Simulation summary

With WC, we obtain for Sc2CrAuC (Cmmm, #65) (++− spin pattern) (remark: doubtful) a net magnetization of 0.11 μ_B/atom. With PET-OMat-S (machine-learned potential), we obtain for In2BiSe (P4/mmm, #123) a lowest zone-centre optic mode frequency (negative when imaginary) of -49.56 cm⁻¹.